Relaxed structures from a DFT study of interstitial C near the interface of Al2O3 on 4H-SiC(0001)

They can include metastable forms and reference structures, such as a clean host or a free molecule. Learned potentials proposed many of the starting structures, and made any amorphous part.

A periodic cell (Al100C151H8O162Si150, charge +1, net moment 1 μB), relaxed in HSE06:
571
Lattice="10.6706 11.0892 0 -11.5242 11.0892 0 0.2194 0.2714 24.2736" pbc="T T T"
C -3.355 11.879 0.121
C 7.74 11.878 0.133
C -0.781 3.074 0.225
C -3.793 3.739 0.223
C -4.622 6.647 0.234
C 0.43 8.202 0.21
C -5.52 9.619 0.185
C 5.577 9.62 0.19
C -1.208 14.161 0.225
C -4.22 14.828 0.216
C -7.251 15.521 0.183
C 3.845 15.518 0.186
C -5.048 17.738 0.229
C 0 19.287 0.214
C 0.047 0.08 0.296
C -7.678 7.505 0.277
C 3.42 7.509 0.276
C -2.425 8.906 0.251
C -8.519 10.469 0.278
C 2.579 10.471 0.28
C -0.379 11.174 0.291
C -6.36 12.598 0.32
C 4.738 12.598 0.328
C -2.855 19.992 0.256
C 2.207 2.329 0.373
C 1.282 5.228 0.371
C -1.647 5.971 0.433
C 1.778 13.416 0.377
C 0.853 16.312 0.364
C -2.074 17.059 0.431
Si -2.5 2.512 0.799
Si -6.368 6.182 0.774
Si 4.73 6.184 0.77
Si -4.211 8.393 0.795
Si 6.885 8.393 0.798
Si -5.048 11.347 0.805
Si 6.048 11.346 0.815
Si -2.927 13.601 0.795
Si -5.926 14.351 0.847
Si 0.45 1.831 0.884
Si -3.376 5.441 0.912
Si 1.695 7.007 0.869
Si -7.186 9.199 0.905
Si 3.911 9.202 0.908
Si -10.233 9.889 0.891
Si 0.865 9.893 0.889
Si -2.106 10.674 0.857
Si 8.991 10.671 0.863
Si 0.023 12.921 0.889
Si 5.171 14.35 0.854
Si -3.802 16.53 0.907
Si 1.267 18.092 0.868
Si 2.626 4.047 1.005
Si -1.192 7.692 0.989
Si -8.044 12.152 0.989
Si 3.054 12.153 0.993
Si 2.199 15.134 1.007
Si -1.62 18.779 0.993
Si -0.401 4.732 1.057
Si -0.828 15.819 1.054
C -2.507 2.512 2.731
C -6.371 6.216 2.711
C 4.726 6.218 2.708
C -4.199 8.431 2.714
C 6.897 8.431 2.718
C -5.064 11.378 2.725
C 6.032 11.377 2.734
C -2.932 13.603 2.727
C 0.481 1.795 2.779
C -3.375 5.462 2.796
C 1.74 6.96 2.775
C -1.225 7.699 2.844
C -7.216 9.196 2.778
C 3.88 9.198 2.782
C -10.193 9.916 2.781
C 0.905 9.919 2.78
C -2.083 10.661 2.756
C 9.012 10.658 2.761
C -8.061 12.139 2.831
C 3.036 12.139 2.837
C 0.056 12.885 2.784
C 5.166 14.349 2.759
C -5.93 14.351 2.751
C -3.801 16.552 2.792
C 1.314 18.046 2.776
C -1.652 18.787 2.847
C 2.608 4.017 2.85
C -0.389 4.732 2.887
C 2.182 15.105 2.854
C -0.814 15.822 2.886
Si -1.237 1.294 3.396
Si -2.11 4.225 3.435
Si -5.089 4.987 3.393
Si 3.037 5.752 3.415
Si -2.946 7.196 3.407
Si -5.92 7.94 3.357
Si 5.177 7.94 3.358
Si -8.92 8.682 3.41
Si 2.176 8.683 3.411
Si -0.807 9.433 3.417
Si -3.789 10.155 3.375
Si 7.306 10.154 3.383
Si -6.762 10.902 3.411
Si 4.334 10.903 3.42
Si -9.778 11.639 3.418
Si 1.32 11.64 3.424
Si -1.663 12.385 3.396
Si -4.64 13.109 3.363
Si 6.456 13.108 3.371
Si -7.62 13.87 3.433
Si 3.477 13.87 3.442
Si -2.536 15.316 3.432
Si -5.515 16.077 3.386
Si 2.61 16.84 3.418
Si -3.373 18.285 3.408
Si -1.235 20.522 3.421
Si 0.901 3.502 3.46
Si 0.051 6.47 3.459
Si 0.475 14.592 3.465
Si -0.375 17.559 3.462
C 0.903 3.501 5.335
C -2.1 4.234 5.32
C 3.035 5.735 5.308
C 0.047 6.463 5.334
C -2.947 7.203 5.299
C -5.928 7.942 5.266
C 5.169 7.94 5.269
C 2.178 8.679 5.304
C -0.807 9.431 5.305
C -3.794 10.156 5.275
C 7.298 10.155 5.286
C -6.778 10.899 5.297
C 4.315 10.9 5.309
C -9.774 11.638 5.306
C 1.324 11.637 5.315
C -1.659 12.384 5.298
C 9.434 12.382 5.296
C -4.649 13.112 5.271
C 6.446 13.109 5.281
C -7.629 13.86 5.314
C 3.466 13.859 5.327
C 0.478 14.591 5.341
C -2.524 15.328 5.318
C -5.511 16.078 5.284
C 5.584 16.075 5.293
C 2.609 16.824 5.312
C -0.377 17.555 5.338
C -3.374 18.292 5.3
C 1.753 19.769 5.303
C -1.236 20.522 5.308
Si 0.471 1.776 5.935
Si 2.613 4.004 5.932
Si -0.387 4.733 5.941
Si -3.377 5.478 5.92
Si 4.745 6.221 5.918
Si 1.753 6.957 5.94
Si -1.239 7.702 5.925
Si -4.227 8.436 5.911
Si 6.87 8.432 5.916
Si -7.206 9.173 5.917
Si 3.889 9.169 5.917
Si 0.9 9.909 5.93
Si -2.092 10.658 5.915
Si 9.001 10.658 5.921
Si -5.072 11.387 5.906
Si 6.021 11.387 5.921
Si -8.063 12.131 5.92
Si 3.032 12.131 5.935
Si 0.047 12.867 5.944
Si -2.952 13.605 5.922
Si 8.145 13.601 5.929
Si 5.179 14.349 5.925
Si -5.918 14.352 5.913
Si 2.185 15.095 5.944
Si -0.812 15.826 5.945
Si -3.803 16.569 5.92
Si 4.316 17.315 5.921
Si 1.33 18.049 5.945
Si -1.666 18.793 5.927
Si 0.474 21.001 5.929
C 0.473 1.775 7.819
C 2.611 3.998 7.816
C -0.388 4.731 7.824
C -3.368 5.483 7.801
C 4.746 6.216 7.807
C 1.747 6.946 7.824
C -1.238 7.705 7.804
C -4.232 8.438 7.798
C 6.865 8.43 7.805
C -7.214 9.175 7.812
C 3.881 9.165 7.812
C 0.901 9.899 7.817
C -2.094 10.658 7.802
C 8.994 10.659 7.808
C -5.084 11.384 7.791
C 6.004 11.382 7.816
C -8.065 12.133 7.803
C 3.025 12.13 7.831
C 0.053 12.866 7.835
C -2.957 13.607 7.811
C 8.138 13.6 7.82
C 5.18 14.349 7.818
C -5.916 14.355 7.8
C 2.186 15.092 7.834
C -0.809 15.826 7.828
C -3.792 16.574 7.803
C 4.317 17.316 7.809
C 1.328 18.041 7.829
C -1.666 18.796 7.805
C 0.475 20.995 7.812
Si -0.822 2.999 8.436
Si 1.324 5.217 8.449
Si -1.665 5.985 8.437
Si -4.641 6.712 8.442
Si 3.456 7.434 8.435
Si -2.528 8.93 8.428
Si 8.57 8.93 8.438
Si -5.508 9.663 8.45
Si -8.494 10.414 8.444
Si 2.601 10.397 8.443
Si -0.379 11.129 8.435
Si -3.391 11.878 8.427
Si -6.353 12.628 8.415
Si 4.734 12.625 8.444
Si -9.338 13.363 8.441
Si -1.25 14.094 8.433
Si -4.218 14.866 8.448
Si -7.202 15.579 8.431
Si 3.902 15.59 8.434
Si -2.089 17.077 8.442
Si 0.041 19.27 8.447
Si -0.811 22.221 8.43
Si 0.466 8.175 8.454
Si 5.588 9.649 8.452
Si 7.7 11.874 8.45
Si 1.76 13.375 8.469
Si 6.885 14.864 8.453
Si 0.899 16.319 8.463
Si -5.069 17.792 8.451
Si 3.033 18.543 8.451
C -0.839 2.986 10.32
C -1.648 6.002 10.309
C -4.631 6.711 10.321
C 3.441 7.413 10.324
C -2.534 8.936 10.305
C 8.561 8.938 10.318
C -8.498 10.43 10.348
C -0.374 11.116 10.323
C -3.416 11.871 10.32
C -6.355 12.641 10.287
C 4.713 12.635 10.349
C -1.268 14.082 10.311
C -7.204 15.568 10.326
C 3.915 15.59 10.319
C -2.069 17.094 10.315
C -5.062 17.781 10.34
C 0.047 19.263 10.341
C -0.813 22.21 10.31
C 1.321 5.197 10.351
C 0.473 8.163 10.362
C 5.569 9.629 10.354
C -5.522 9.658 10.355
C 2.598 10.395 10.354
C 7.66 11.865 10.355
C -9.336 13.368 10.352
C 1.763 13.393 10.42
C -4.21 14.887 10.363
C 6.896 14.886 10.365
C 0.9 16.309 10.369
C 3.024 18.54 10.351
Si 0.464 1.761 10.893
Si 2.619 3.998 10.941
Si -0.413 4.729 10.925
Si 4.756 6.204 10.931
Si 3.866 9.115 10.921
Si -2.116 10.653 10.88
Si 8.985 10.658 10.908
Si 3.01 12.117 10.93
Si -8.042 12.158 10.949
Si 0.018 12.859 10.901
Si -2.986 13.59 10.882
Si 8.117 13.59 10.907
Si -5.91 14.351 10.912
Si 5.199 14.37 10.91
Si -0.835 15.82 10.936
Si 4.344 17.324 10.929
Si 0.468 20.983 10.941
Si -3.319 5.549 11.023
Si 1.742 6.903 10.953
Si -1.258 7.721 10.957
Si -4.236 8.425 10.982
Si 6.869 8.407 10.993
Si -7.231 9.177 10.952
Si 0.893 9.877 10.973
Si -5.131 11.384 10.968
Si 5.938 11.35 10.99
Si 2.227 15.152 10.976
Si -3.736 16.624 11.028
Si 1.318 18.031 10.967
Si -1.672 18.819 10.959
H 0.486 1.71 12.369
H 4.715 6.187 12.421
H 0 12.792 12.37
H 4.348 17.314 12.417
O -0.486 4.716 12.512
O -2.063 10.719 12.518
O 9.078 10.751 12.541
O -3.122 13.518 12.542
O -0.935 15.739 12.52
O 2.777 4.012 12.625
O 1.831 6.849 12.618
O -1.383 7.909 12.614
O -4.216 8.291 12.58
O 6.908 8.268 12.594
O 3.733 9.099 12.585
O -7.365 9.283 12.605
O 0.901 9.708 12.637
O 5.618 11.321 12.6
O -5.357 11.439 12.598
O -7.897 12.258 12.625
O 8.023 13.524 12.57
O -5.922 14.283 12.585
O 5.254 14.343 12.579
O 2.483 15.362 12.626
O 1.393 18.023 12.636
O -1.778 19.001 12.614
O 0.446 20.802 12.586
O -3.113 5.735 12.65
O 2.948 11.886 12.716
O -3.492 16.772 12.663
Al 4.251 10.593 13.481
Al -6.857 10.851 13.476
Al -7.509 13.983 13.546
Al -3.046 7.415 13.553
Al 2.073 8.404 13.644
Al -2.207 15.216 13.62
Al -3.391 18.526 13.552
Al -1.634 4.193 13.704
Al -1.074 9.43 13.662
Al -2.024 12.125 13.722
Al 9.164 12.187 13.723
Al -4.639 13.455 13.742
Al 3.845 14.403 13.716
Al 1.585 19.655 13.663
Al -1.368 20.569 13.682
C 2.656 12.808 13.769
Al 6.602 13.587 13.84
Al 2.564 5.384 13.939
Al 2.135 16.664 13.901
O -0.731 2.669 14.133
O -1.248 13.693 14.084
O -0.738 11.077 14.433
O 10.477 11.164 14.406
O 1.454 12.546 14.4
O -3.224 3.868 14.612
O -2.477 8.901 14.613
O 2.766 10.001 14.598
O -8.381 10.177 14.599
O -3.6 12.121 14.593
O 7.578 12.162 14.612
O -6.392 13.03 14.625
O -3.794 14.866 14.574
O -2.829 20.015 14.61
O 3.947 4.38 14.728
O 2.874 7.047 14.725
O 2.438 18.284 14.726
O 0.471 8.836 14.797
Al 0.957 10.689 14.758
O 5.037 13.433 14.78
O 3.598 15.785 14.808
O 0.048 19.938 14.778
Al -10.019 11.054 14.896
O -9.482 12.766 14.9
Al 0.23 13.899 14.934
O 0.892 15.602 14.914
O 1.289 4.546 14.985
Al 0.73 2.801 15.083
O -1.262 5.337 15.063
O -5.955 10.47 15.137
O -1.722 16.255 15.053
O 5.133 10.608 15.159
O -3.844 17.901 15.232
O -3.491 6.827 15.253
Al -3.552 16.215 15.727
Al -3.069 5.195 15.77
Al -4.427 11.185 15.781
Al 6.742 11.233 15.796
Al 0.192 5.505 16.018
Al -0.244 16.554 15.956
Al -7.285 9.632 16.065
Al 3.838 9.659 16.112
Al -2.97 8.39 16.236
Al -6.788 12.475 16.243
Al 4.421 12.519 16.168
Al -3.356 19.478 16.217
Al -7.06 15.485 16.414
Al 2.867 7.184 16.484
Al 4.085 15.561 16.487
Al 2.416 18.281 16.49
O -0.133 2.415 16.65
O 1.006 6.92 16.632
O -10.522 10.706 16.644
O 0.621 10.714 16.581
O -0.456 13.479 16.554
O 0.548 17.987 16.572
Al -0.051 19.723 16.6
Al 0.377 8.619 16.666
O -6.572 8.029 16.838
O 4.559 8.047 16.803
O -5.271 15.466 16.754
O 5.865 15.508 16.831
O -8.798 8.904 16.855
O 2.335 8.906 16.874
O -3.739 10.024 16.901
O 7.375 10.02 16.888
O -5.126 12.48 16.888
O -7.627 11.134 17.033
O 3.465 11.21 16.971
O 6.026 12.467 16.956
O -7.464 13.874 17.138
O 3.63 13.893 17.073
O -1.399 8.46 17.156
O -1.81 19.556 17.153
O -2.128 5.116 17.337
O 3.289 5.558 17.269
O -2.608 16.159 17.316
O 2.843 16.669 17.305
Al 0.238 0.978 17.6
Al -0.167 12.054 17.554
O -0.038 15.789 17.613
O 0.405 4.716 17.663
O -3.807 7.461 17.725
Al -4.649 14.033 17.692
Al 6.454 14.05 17.741
Al -1.446 14.662 17.708
O -4.221 18.539 17.7
Al -1.016 3.596 17.787
Al 1.947 10.489 17.83
Al -9.18 10.458 17.867
O -2.949 13.706 18.035
O 8.136 13.769 18.137
Al -5.474 7.795 18.219
Al 5.65 7.804 18.203
Al 1.935 5.176 18.442
Al -2.434 6.523 18.377
O -9.666 12.206 18.398
O 1.44 12.208 18.365
Al 1.477 16.259 18.431
Al -2.869 17.571 18.356
O -1.41 11.214 18.517
O 9.648 11.242 18.548
Al 2.893 13.205 18.533
O 0.583 9.084 18.606
Al -8.223 13.207 18.585
O 0.156 20.157 18.629
Al -3.98 10.323 18.684
Al 7.143 10.339 18.681
O -5.552 9.494 18.902
O 5.556 9.508 18.878
Al -1.197 9.117 18.993
Al -1.622 20.163 18.985
O -0.417 2.604 19.237
O 2.418 3.564 19.228
O -0.834 13.67 19.158
O 1.984 14.641 19.191
O 2.712 10.019 19.322
O -1.267 7.28 19.446
O -8.404 10.006 19.36
Al -2.35 12.542 19.37
Al 8.737 12.565 19.423
O -5.335 14.558 19.354
O 5.74 14.564 19.386
O -1.699 18.334 19.423
O -5.735 6.472 19.527
O 5.369 6.48 19.513
O -4.125 11.921 19.524
O -6.904 12.282 19.488
O 4.195 12.289 19.47
O -2.907 9.326 19.617
O 8.191 9.308 19.611
O 6.967 11.918 19.561
O 1.719 6.453 19.692
Al -6.793 10.471 19.688
Al 4.32 10.479 19.687
O 1.265 17.521 19.69
O -2.954 5.54 19.766
Al 1.797 8.446 19.828
O -3.384 16.608 19.759
Al 1.352 19.517 19.848
Al -5.041 16.221 19.944
Al -4.61 5.138 19.955
Al 1.047 2.841 20.132
Al 0.615 13.915 20.094
Al -5.602 13.161 20.461
Al 5.49 13.154 20.476
O -7.719 8.133 20.613
O 3.397 8.16 20.603
Al -1.663 6.31 20.938
Al -2.093 17.385 20.927
O -0.887 9.721 20.953
O 1.1 12.454 21.045
O -1.318 20.798 20.96
Al -6.673 6.897 21.076
Al 4.43 6.909 21.062
O -9.994 12.459 21.067
O 0.688 4.189 21.194
O -1.896 12.27 21.182
O 9.201 12.264 21.218
O 0.253 15.252 21.178
Al 1.51 5.823 21.437
Al -2.576 9.2 21.416
Al 8.518 9.193 21.413
O -6.59 10.329 21.449
O 4.514 10.343 21.448
Al 1.075 16.894 21.43
O 1.374 9.098 21.514
Al -0.366 11.368 21.5
Al 10.733 11.356 21.507
O 0.94 20.178 21.532
O 3.429 5.487 21.61
O 3.994 13.642 21.619
O -7.098 13.657 21.611
O 2.995 16.56 21.611
O -0.067 6.852 21.743
O -2.815 7.414 21.723
O -0.501 17.931 21.738
O -3.244 18.493 21.71
O -4.639 5.159 21.788
O -4.315 13.436 21.788
O 6.782 13.437 21.803
O -5.072 16.244 21.779
O -5.368 7.884 21.864
O 5.731 7.888 21.862
O -1.845 4.705 22.019
O -3.828 10.374 21.966
O 7.271 10.367 21.973
O -2.273 15.784 22.013
Al -8.072 9.329 22.054
Al 3.03 9.339 22.053
Al -8.525 12.533 22.144
Al 2.56 12.532 22.141
Al -3.256 12.044 22.375
Al 7.835 12.039 22.391
Al -3.435 3.967 22.531
Al 0.001 8.533 22.535
Al -5.342 9.604 22.495
Al 5.756 9.605 22.499
Al -3.864 15.054 22.523
Al -0.436 19.613 22.54
Al -4.21 6.794 22.58
Al -7.582 15.165 22.626
Al 3.51 15.154 22.63
Al -4.637 17.881 22.575
Al -0.254 4.218 22.74
Al -0.681 15.29 22.733
O -7.57 8.046 23.138
O 3.526 8.056 23.137
O -1.731 9.157 23.127
O -8.339 10.962 23.053
O 2.755 10.962 23.052
O -2.168 20.228 23.131
O 2.617 2.818 23.193
O 1.231 5.262 23.23
O -11.144 11.421 23.158
O -0.046 11.45 23.152
O 2.181 13.902 23.196
O 0.799 16.339 23.223
H -6.165 12.866 23.5
H 4.932 12.865 23.508
H -1.379 6.287 23.618
H -1.8 17.375 23.617
